Compound & System & Theory & Remark & Result \\
\hline
vapor-phase conversion of ZrF$_4$ and Si$_2$H$_6$ into ZrHF$_3$ and SiH$_3$SiH$_2$F by exchange of ligands & - & transition-state theory with Eckart tunneling on r²SCAN-D4//ωB97X-D3(BJ) & not checked against measurements & log10 k$_{HPL}$ at 100 °C (k in cm³/molecule/s) -27.0; log10 k$_{HPL}$ at 200 °C (k in cm³/molecule/s) -24.3; log10 k$_{HPL}$ at 300 °C (k in cm³/molecule/s) -22.5; log10 k$_{HPL}$ at 400 °C (k in cm³/molecule/s) -21.2 \\
the gas-phase ligand exchange BCl3 + AlI3 → BCl2I + AlClI2 & - & transition-state theory with Eckart tunneling on CCSD(T)//ωB97X-D3(BJ) & not checked against measurements; overstated, as the saddle lies below the reactants; its basis overbinds saddles with such heavy atoms, so the barrier is probably too low & log10 k$_{HPL}$ at 100 °C (k in cm³/molecule/s) -14.4; log10 k$_{HPL}$ at 200 °C (k in cm³/molecule/s) -14.5; log10 k$_{HPL}$ at 300 °C (k in cm³/molecule/s) -14.6; log10 k$_{HPL}$ at 400 °C (k in cm³/molecule/s) -14.6 \\
gas-phase proton-transfer reaction MoO$_2$I$_2$ + CH$_3$OH → MoO$_2$(CH$_3$O)I + HI & - & transition-state theory with Eckart tunneling on r²SCAN-D4//ωB97X-D3(BJ) & the same calculation in ωB97M-V missed its lab check on rates & log10 k$_{HPL}$ at 100 °C (k in cm³/molecule/s) -18.5; log10 k$_{HPL}$ at 200 °C (k in cm³/molecule/s) -17.7; log10 k$_{HPL}$ at 300 °C (k in cm³/molecule/s) -17.0; log10 k$_{HPL}$ at 400 °C (k in cm³/molecule/s) -16.6 \\
gas-phase reaction Si(CH3)3(N(CH3)2) + Si(OH)3(Si(OH)3) → Si(CH3)3(Si(OH)3) + Si(OH)3(N(CH3)2) & second reactant: a molecular model of an oxygen vacancy, which is an Si-Si bond; surface modeled: silica & transition-state theory with Eckart tunneling on ωB97M-V//ωB97X-D3(BJ) & not checked against measurements; part of the path wasn't followed, so the barrier may be higher & log10 k$_{HPL}$ at 100 °C (k in cm³/molecule/s) -32.5; log10 k$_{HPL}$ at 200 °C (k in cm³/molecule/s) -29.5; log10 k$_{HPL}$ at 300 °C (k in cm³/molecule/s) -27.6; log10 k$_{HPL}$ at 400 °C (k in cm³/molecule/s) -26.1 \\
gas-phase proton-transfer reaction Rh(CH$_2$CHCH$_2$)(CO)$_2$ + HI → RhI(CO)$_2$ + CH$_3$CHCH$_2$ & - & transition-state theory with Eckart tunneling on r²SCAN-D4//ωB97X-D3(BJ) & the same calculation in ωB97M-V missed its lab check on rates & log10 k$_{HPL}$ at 100 °C (k in cm³/molecule/s) -16.2; log10 k$_{HPL}$ at 200 °C (k in cm³/molecule/s) -15.7; log10 k$_{HPL}$ at 300 °C (k in cm³/molecule/s) -15.3; log10 k$_{HPL}$ at 400 °C (k in cm³/molecule/s) -15.1 \\
gas-phase proton-transfer reaction HfI$_4$ + N$_2$H$_4$ → Hf(NH$_2$NH)I$_3$ + HI & - & transition-state theory with Eckart tunneling on r²SCAN-D4//ωB97X-D3(BJ) & the same calculation in ωB97M-V missed its lab check on rates & log10 k$_{HPL}$ at 100 °C (k in cm³/molecule/s) -11.0; log10 k$_{HPL}$ at 200 °C (k in cm³/molecule/s) -11.5; log10 k$_{HPL}$ at 300 °C (k in cm³/molecule/s) -11.9; log10 k$_{HPL}$ at 400 °C (k in cm³/molecule/s) -12.1 \\
gas-phase proton-transfer reaction SiH$_2$Cl$_2$ + HCOOH → SiHCl$_2$OCHO + H$_2$ & - & transition-state theory with Eckart tunneling on ωB97M-V//ωB97X-D3(BJ) & this method missed its lab check on rates & log10 k$_{HPL}$ at 100 °C (k in cm³/molecule/s) -27.5; log10 k$_{HPL}$ at 200 °C (k in cm³/molecule/s) -24.9; log10 k$_{HPL}$ at 300 °C (k in cm³/molecule/s) -23.1; log10 k$_{HPL}$ at 400 °C (k in cm³/molecule/s) -21.8 \\
abstraction reaction RhCl(PF3)2 + H → Rh(PF3)2 + HCl in the gas phase & - & transition-state theory with Eckart tunneling on ωB97M-V//ωB97X-D3(BJ) & not checked against measurements; in ωB97M-V at 300 °C it's limited by collisions, so only an upper bound; part of the path wasn't followed, so the barrier may be higher; overstated, as the saddle lies below the reactants & log10 k$_{HPL}$ at 100 °C (k in cm³/molecule/s) -8.7; log10 k$_{HPL}$ at 200 °C (k in cm³/molecule/s) -8.6; log10 k$_{HPL}$ at 300 °C (k in cm³/molecule/s) -8.6; log10 k$_{HPL}$ at 400 °C (k in cm³/molecule/s) -8.5 \\
gas-phase reaction Ru(cyclo[CHCHCHCHN])(EtCp) + Si(OH)4 → Ru(OSi(OH)3)(EtCp) + cyclo[CHCHCHCHNH] & second reactant: a molecular model of a silanol, in a model with no Si-H; surface modeled: silica & transition-state theory with Eckart tunneling on ωB97M-V//ωB97X-D3(BJ) & not checked against measurements & log10 k$_{HPL}$ at 100 °C (k in cm³/molecule/s) -28.3; log10 k$_{HPL}$ at 200 °C (k in cm³/molecule/s) -25.6; log10 k$_{HPL}$ at 300 °C (k in cm³/molecule/s) -23.9; log10 k$_{HPL}$ at 400 °C (k in cm³/molecule/s) -22.7 \\
gas-phase oxidative addition Rh(MeCp) + Si2H6 → Rh(MeCp)(SiH3)2 & - & transition-state theory with Eckart tunneling on PW6B95-D3(BJ)//ωB97X-D3(BJ) & the same calculation in ωB97M-V missed its lab check on rates; in ωB97M-V at 300 °C it's limited by collisions, so only an upper bound; needs a change of spin, so may be far slower; overstated, as the saddle lies below the reactants; may be far slower at low pressure; a path in another spin may be far faster & log10(k$_∞$/cm³ molecule⁻¹ s⁻¹) at 100 °C on the triplet surface -9.5; log10(k$_∞$/cm³ molecule⁻¹ s⁻¹) at 200 °C on the triplet surface -9.4; log10(k$_∞$/cm³ molecule⁻¹ s⁻¹) at 300 °C on the triplet surface -9.4; log10(k$_∞$/cm³ molecule⁻¹ s⁻¹) at 400 °C on the triplet surface -9.4 \\
the gas-phase reaction MoO2Br2 + cyclo[NHSiH2NHSiH2] → MoO(cyclo[NSiH2NHSiH2])(OH)Br2 & second reactant: a molecular model of a silazane ring of two Si; surface modeled: silicon nitride & transition-state theory with Eckart tunneling on PBE0-D3(BJ)//ωB97X-D3(BJ) & not checked against measurements; a structure keeps a stray imaginary mode & log10 k$_{HPL}$ at 100 °C (k in cm³/molecule/s) -26.8; log10 k$_{HPL}$ at 200 °C (k in cm³/molecule/s) -24.5; log10 k$_{HPL}$ at 300 °C (k in cm³/molecule/s) -22.9; log10 k$_{HPL}$ at 400 °C (k in cm³/molecule/s) -21.8 \\
vapor-phase conversion of MoO$_2$Cl$_2$ and SiH$_2$I$_2$ into MoO$_2$ClI and SiH$_2$ClI by exchange of ligands & - & transition-state theory with Eckart tunneling on r²SCAN-D4//ωB97X-D3(BJ) & not checked against measurements & log10 k$_{HPL}$ at 100 °C (k in cm³/molecule/s) -28.8; log10 k$_{HPL}$ at 200 °C (k in cm³/molecule/s) -25.9; log10 k$_{HPL}$ at 300 °C (k in cm³/molecule/s) -24.1; log10 k$_{HPL}$ at 400 °C (k in cm³/molecule/s) -22.7 \\
vapor-phase abstraction reaction of WCl$_6$ with hydrogen atoms producing WCl$_5$ and HCl & - & transition-state theory with Eckart tunneling on PW6B95-D3(BJ)//ωB97X-D3(BJ) & not checked against measurements; a lower saddle may exist; strong spin-orbit coupling is left out & log10 k$_{HPL}$ at 100 °C (k in cm³/molecule/s) -9.6; log10 k$_{HPL}$ at 200 °C (k in cm³/molecule/s) -9.5; log10 k$_{HPL}$ at 300 °C (k in cm³/molecule/s) -9.5; log10 k$_{HPL}$ at 400 °C (k in cm³/molecule/s) -9.4 \\
abstraction reaction IrCl3 + CH3 → IrCl2 + CH3Cl in the gas phase & - & transition-state theory with Eckart tunneling on PBE0-D3(BJ)//ωB97X-D3(BJ) & not checked against measurements; overstated, as the saddle lies below the reactants; strong spin-orbit coupling is left out & log10 k$_{HPL}$ at 100 °C (k in cm³/molecule/s) -13.8; log10 k$_{HPL}$ at 200 °C (k in cm³/molecule/s) -13.8; log10 k$_{HPL}$ at 300 °C (k in cm³/molecule/s) -13.7; log10 k$_{HPL}$ at 400 °C (k in cm³/molecule/s) -13.7 \\
gas-phase ligand exchange Ru(C2H5)Cp(CO)2 + AlCl3 → RuCpCl(CO)2 + Al(C2H5)Cl2 & - & transition-state theory with Eckart tunneling on r²SCAN-D4//ωB97X-D3(BJ) & not checked against measurements & log10 k$_{HPL}$ at 100 °C (k in cm³/molecule/s) -21.6; log10 k$_{HPL}$ at 200 °C (k in cm³/molecule/s) -20.3; log10 k$_{HPL}$ at 300 °C (k in cm³/molecule/s) -19.4; log10 k$_{HPL}$ at 400 °C (k in cm³/molecule/s) -18.8 \\
gas-phase oxidative addition Ru(C2H5)Cp(CO) + H2O → RuH(C2H5)Cp(OH)(CO) & - & transition-state theory with Eckart tunneling on ωB97M-V//ωB97X-D3(BJ) & this method missed its lab check on rates; may be far slower at low pressure & log10 k$_{HPL}$ at 100 °C (k in cm³/molecule/s) -28.6; log10 k$_{HPL}$ at 200 °C (k in cm³/molecule/s) -25.4; log10 k$_{HPL}$ at 300 °C (k in cm³/molecule/s) -23.2; log10 k$_{HPL}$ at 400 °C (k in cm³/molecule/s) -21.7 \\
silylation channel of the gas-phase WOCl$_4$ + SiH$_2$Cl$_2$ reaction leading to WO(SiHCl$_2$)Cl$_3$ + HCl & - & transition-state theory with Eckart tunneling on r²SCAN-D4//ωB97X-D3(BJ) (ωB97X-V for some structures) & not checked against measurements & log10 k$_{HPL}$ at 100 °C (k in cm³/molecule/s) -32.7; log10 k$_{HPL}$ at 200 °C (k in cm³/molecule/s) -28.8; log10 k$_{HPL}$ at 300 °C (k in cm³/molecule/s) -26.3; log10 k$_{HPL}$ at 400 °C (k in cm³/molecule/s) -24.5 \\
silylation channel of the gas-phase CuI + Si$_2$H$_6$ reaction leading to Cu(SiH$_3$) + SiH$_3$I & - & transition-state theory with Eckart tunneling on PW6B95-D3(BJ)//ωB97X-D3(BJ) & not checked against measurements; overstated, as the saddle lies below the reactants & log10 k$_{HPL}$ at 100 °C (k in cm³/molecule/s) -13.2; log10 k$_{HPL}$ at 200 °C (k in cm³/molecule/s) -12.9; log10 k$_{HPL}$ at 300 °C (k in cm³/molecule/s) -12.8; log10 k$_{HPL}$ at 400 °C (k in cm³/molecule/s) -12.8 \\
gas-phase reaction Hf(N(CH3)2)3Cp + SiH3NHSiH3 → Hf(N(SiH3)2)(N(CH3)2)3 + CpH & second reactant: a molecular model of an imide bridge; surface modeled: silicon nitride & transition-state theory with Eckart tunneling on PW6B95-D3(BJ)//ωB97X-D3(BJ) & not checked against measurements & log10 k$_{HPL}$ at 100 °C (k in cm³/molecule/s) -30.3; log10 k$_{HPL}$ at 200 °C (k in cm³/molecule/s) -27.4; log10 k$_{HPL}$ at 300 °C (k in cm³/molecule/s) -25.5; log10 k$_{HPL}$ at 400 °C (k in cm³/molecule/s) -24.1 \\
the gas-phase addition Nb((CH3)3CN)(N(CH3)2)3 + SiH4 → NbH(SiH3NC(CH3)3)(N(CH3)2)3 & - & transition-state theory with Eckart tunneling on PBE0-D3(BJ)//ωB97X-D3(BJ) & not checked against measurements; may be far slower at low pressure & log10 k$_{HPL}$ at 100 °C (k in cm³/molecule/s) -21.7; log10 k$_{HPL}$ at 200 °C (k in cm³/molecule/s) -20.1; log10 k$_{HPL}$ at 300 °C (k in cm³/molecule/s) -19.1; log10 k$_{HPL}$ at 400 °C (k in cm³/molecule/s) -18.3 \\
the gas-phase ligand exchange NbCl5 + SiH(CH3)3 → NbHCl4 + SiCl(CH3)3 & - & transition-state theory with Eckart tunneling on PBE0-D3(BJ)//ωB97X-D3(BJ) & not checked against measurements & log10 k$_{HPL}$ at 100 °C (k in cm³/molecule/s) -20.4; log10 k$_{HPL}$ at 200 °C (k in cm³/molecule/s) -19.2; log10 k$_{HPL}$ at 300 °C (k in cm³/molecule/s) -18.4; log10 k$_{HPL}$ at 400 °C (k in cm³/molecule/s) -17.8 \\
gas-phase abstraction WH2Cp2 + NH2 → WHCp2 + NH3 & - & transition-state theory with Eckart tunneling on r²SCAN-D4//ωB97X-D3(BJ) & not checked against measurements; overstated, as the saddle lies below the reactants; strong spin-orbit coupling is left out & log10 k$_{HPL}$ at 100 °C (k in cm³/molecule/s) -10.6; log10 k$_{HPL}$ at 200 °C (k in cm³/molecule/s) -11.0; log10 k$_{HPL}$ at 300 °C (k in cm³/molecule/s) -11.1; log10 k$_{HPL}$ at 400 °C (k in cm³/molecule/s) -11.2 \\
gas-phase reaction between MoO$_2$Cl$_2$ and H$_2$ yielding the addition product Mo(OH)$_2$Cl$_2$ & - & transition-state theory with Eckart tunneling on PW6B95-D3(BJ)//ωB97X-D3(BJ) & not checked against measurements; needs a change of spin, so may be far slower; may be far slower at low pressure; a path in another spin may be far faster & log10 k$_{HPL}$ (singlet pathway, T = 100 °C, k in cm³/molecule/s) -39.3; log10 k$_{HPL}$ (singlet pathway, T = 200 °C, k in cm³/molecule/s) -34.6; log10 k$_{HPL}$ (singlet pathway, T = 300 °C, k in cm³/molecule/s) -30.9; log10 k$_{HPL}$ (singlet pathway, T = 400 °C, k in cm³/molecule/s) -28.3 \\
gas-phase reaction Ru(C2H5)Cp(CO) + Si(NH2)4 → RuH(NHSi(NH2)3)(C2H5)Cp(CO) & second reactant: a molecular model of an amino group; surface modeled: silicon nitride & transition-state theory with Eckart tunneling on PBE0-D3(BJ)//ωB97X-D3(BJ) & not checked against measurements & log10 k$_{HPL}$ at 100 °C (k in cm³/molecule/s) -27.1; log10 k$_{HPL}$ at 200 °C (k in cm³/molecule/s) -24.6; log10 k$_{HPL}$ at 300 °C (k in cm³/molecule/s) -23.0; log10 k$_{HPL}$ at 400 °C (k in cm³/molecule/s) -21.9 \\
gas-phase reaction MoOF4 + SiCl(OSiH3)3 → Mo(OSi(OSiH3)3)ClF4 & second reactant: a molecular model of a chloride; surface modeled: silica & transition-state theory with Eckart tunneling on PW6B95-D3(BJ)//ωB97X-D3(BJ) & not checked against measurements & log10 k$_{HPL}$ at 100 °C (k in cm³/molecule/s) -31.9; log10 k$_{HPL}$ at 200 °C (k in cm³/molecule/s) -28.7; log10 k$_{HPL}$ at 300 °C (k in cm³/molecule/s) -26.5; log10 k$_{HPL}$ at 400 °C (k in cm³/molecule/s) -25.0 \\
O-atom transfer MoCl$_4$(g) + N$_2$O(g) → MoOCl$_4$(g) + N$_2$(g) & - & transition-state theory with Eckart tunneling on r²SCAN-D4//ωB97X-D3(BJ) & the same calculation in ωB97M-V missed its lab check on rates; spin-contaminated; needs a change of spin, so may be far slower & log10 k$_{HPL}$ (singlet pathway, T = 100 °C, k in cm³/molecule/s) -26.4; log10 k$_{HPL}$ (singlet pathway, T = 200 °C, k in cm³/molecule/s) -23.8; log10 k$_{HPL}$ (singlet pathway, T = 300 °C, k in cm³/molecule/s) -21.9; log10 k$_{HPL}$ (singlet pathway, T = 400 °C, k in cm³/molecule/s) -20.6 \\
the gas-phase reaction SiCl(CH3)3 + cyclo[NHSiH2NHSiH2] → Si(CH3)3(cyclo[NSiH2NHSiH2]) + HCl & second reactant: a molecular model of a silazane ring of two Si; surface modeled: silicon nitride & transition-state theory with Eckart tunneling on PBE0-D3(BJ)//ωB97X-D3(BJ) & not checked against measurements; a structure keeps a stray imaginary mode & log10 k$_{HPL}$ at 100 °C (k in cm³/molecule/s) -30.2; log10 k$_{HPL}$ at 200 °C (k in cm³/molecule/s) -27.1; log10 k$_{HPL}$ at 300 °C (k in cm³/molecule/s) -25.0; log10 k$_{HPL}$ at 400 °C (k in cm³/molecule/s) -23.6 \\
vapor-phase conversion of SiCl$_4$ and AlI$_3$ into SiCl$_3$I and AlClI$_2$ by exchange of ligands & - & transition-state theory with Eckart tunneling on ωB97M-V//ωB97X-D3(BJ) & not checked against measurements & log10 k$_{HPL}$ at 100 °C (k in cm³/molecule/s) -25.7; log10 k$_{HPL}$ at 200 °C (k in cm³/molecule/s) -23.5; log10 k$_{HPL}$ at 300 °C (k in cm³/molecule/s) -22.0; log10 k$_{HPL}$ at 400 °C (k in cm³/molecule/s) -20.9 \\
gas-phase protolysis Ru(CH3)Cp(CO)2 + HI → RuCpI(CO)2 + CH4 & - & transition-state theory with Eckart tunneling on PW6B95-D3(BJ)//ωB97X-D3(BJ) & the same calculation in ωB97M-V missed its lab check on rates & log10 k$_{HPL}$ at 100 °C (k in cm³/molecule/s) -22.4; log10 k$_{HPL}$ at 200 °C (k in cm³/molecule/s) -20.6; log10 k$_{HPL}$ at 300 °C (k in cm³/molecule/s) -19.4; log10 k$_{HPL}$ at 400 °C (k in cm³/molecule/s) -18.4 \\
silylation channel of the gas-phase Rh(CH$_2$CHCH$_2$)$_3$ + SiH$_2$Cl$_2$ reaction leading to Rh(CH$_2$CHCH$_2$)$_2$(SiHCl$_2$) + CH$_3$CHCH$_2$ & - & transition-state theory with Eckart tunneling on PBE0-D3(BJ)//ωB97X-D3(BJ) & not checked against measurements & log10 k$_{HPL}$ at 100 °C (k in cm³/molecule/s) -18.0; log10 k$_{HPL}$ at 200 °C (k in cm³/molecule/s) -17.4; log10 k$_{HPL}$ at 300 °C (k in cm³/molecule/s) -17.0; log10 k$_{HPL}$ at 400 °C (k in cm³/molecule/s) -16.7 \\
gas-phase ligand-exchange reaction WBr5 + Si2H6 → WHBr4 + SiH3SiH2Br & - & transition-state theory with Eckart tunneling on r²SCAN-D4//ωB97X-D3(BJ) & not checked against measurements; strong spin-orbit coupling is left out & log10 k$_{HPL}$ at 100 °C (k in cm³/molecule/s) -22.8; log10 k$_{HPL}$ at 200 °C (k in cm³/molecule/s) -21.2; log10 k$_{HPL}$ at 300 °C (k in cm³/molecule/s) -20.1; log10 k$_{HPL}$ at 400 °C (k in cm³/molecule/s) -19.4 \\
the gas-phase ligand exchange IrCp(CO)2 + AlH3 → IrH(CO)2 + AlH2Cp & - & transition-state theory with Eckart tunneling on ωB97M-V//ωB97X-D3(BJ) & not checked against measurements; in ωB97M-V at 300 °C it's limited by the products' separation, so only an upper bound; one step's saddle wasn't found in DFT & log10 k$_{HPL}$ at 100 °C (k in cm³/molecule/s) -23.7; log10 k$_{HPL}$ at 200 °C (k in cm³/molecule/s) -20.2; log10 k$_{HPL}$ at 300 °C (k in cm³/molecule/s) -18.0; log10 k$_{HPL}$ at 400 °C (k in cm³/molecule/s) -17.1 \\